Hf5InPt4 (C2/m); PBEsol; average bond length from Hf to its 4 closest atoms 2.717 angstrom; average bond length from In to its 4 closest atoms 2.898 angstrom
HfIn5Pt4 (C2/m); PBEsol; average bond length from Hf to its 4 closest atoms 2.743 angstrom; average bond length from In to its 4 closest atoms 2.795 angstrom